Relaxed structures from a DFT study of atomic O adsorbed on Si-terminated tetragonal WSi2(112) precovered with 9.6 O per nm²

They can include metastable forms and reference structures, such as a clean host or a free molecule. Learned potentials proposed many of the starting structures, and made any amorphous part.

A slab (O12Si60W24), relaxed in rev-vdW-DF2 with the first 48 atoms held:
96
Lattice="12.8777 0 0 -3.2607 9.6582 0 0 0 22.5" pbc="T T F"
Si 3.079 3.092 6
Si 9.518 3.092 6
Si -0.154 6.311 6
Si 6.285 6.311 6
Si 3.051 9.531 6
Si 9.49 9.531 6
Si 5.51 2.3 6.67
Si 11.949 2.3 6.67
Si 2.276 5.519 6.67
Si 8.715 5.519 6.67
Si -0.957 8.739 6.67
Si 5.482 8.739 6.67
W 1.479 1.485 7.322
W 7.918 1.485 7.322
W 4.685 4.705 7.322
W 11.124 4.705 7.322
W 1.451 7.924 7.322
W 7.89 7.924 7.322
Si 3.887 0.671 7.973
Si 10.326 0.671 7.973
Si 0.654 3.89 7.973
Si 7.093 3.89 7.973
Si 3.86 7.109 7.973
Si 10.299 7.109 7.973
Si 3.085 3.098 8.643
Si 9.524 3.098 8.643
Si -0.148 6.317 8.643
Si 6.29 6.317 8.643
Si 3.057 9.537 8.643
Si 9.496 9.537 8.643
W 5.493 2.283 9.294
W 11.932 2.283 9.294
W 2.26 5.503 9.294
W 8.699 5.503 9.294
W -0.973 8.722 9.294
W 5.465 8.722 9.294
Si 1.462 1.468 9.946
Si 7.901 1.468 9.946
Si 4.668 4.688 9.946
Si 11.107 4.688 9.946
Si 1.435 7.907 9.946
Si 7.874 7.907 9.946
Si 3.893 0.676 10.616
Si 10.332 0.676 10.616
Si 0.66 3.896 10.616
Si 7.099 3.896 10.616
Si 3.866 7.115 10.616
Si 10.304 7.115 10.616
W 9.504 3.075 11.185
W -0.151 6.307 11.183
W 6.277 6.324 11.24
W 3.076 3.076 11.254
W 3.074 9.536 11.313
W 9.5 9.54 11.288
Si -0.916 8.714 11.864
Si 5.465 8.676 11.92
Si 11.836 2.294 12.007
Si 2.184 5.431 12.038
Si 8.705 5.508 11.985
Si 5.467 2.333 12.066
Si 4.801 4.721 12.535
Si 11.146 4.741 12.503
Si 8.008 1.493 12.63
Si 1.533 7.9 12.571
Si 7.985 7.897 12.614
Si 1.562 1.635 12.748
W 10.425 7.094 13.142
W 3.935 0.629 13.21
W 10.337 0.618 13.217
W 0.484 3.918 13.227
W 7.192 3.911 13.185
W 3.792 7.066 13.307
Si -3.099 9.358 13.757
Si 3.058 9.57 13.934
Si -0.69 8.662 14.324
Si 5.623 8.609 14.364
O 9.116 3.914 14.5
Si -0.771 2.372 14.704
O -0.66 7.042 14.669
O 12.088 0.634 14.776
Si 6.9 5.752 14.815
O 3.12 6.041 14.788
Si 6.784 2.151 15.003
Si 9.514 2.312 15.007
Si 2.073 4.729 15.032
Si 9.654 5.495 14.978
O 5.882 7.057 15.048
Si 4.03 2.314 15.068
Si -0.399 5.393 15.159
O 3.133 3.556 15.641
O 8.242 6.006 15.754
O 8.162 2.003 15.943
O 10.918 2.576 15.868
O 10.992 5.268 15.944
O 5.423 2.331 15.968
O 0.941 5.334 16.159
